DFT results

PBEsol on HSE06 geometries predicts that a substitutional Cd impurity at the Si site in low quartz (SiO2) (q = +2, S = 2, approximate C2 symmetry) (remark: a lower, rearranged state exists; the ground state is unsure) has a net spin on all the Cd atoms of 0.05 electrons, a net spin on all the O atoms of 4.00 electrons and a net spin on all the Si atoms of -0.05 electrons.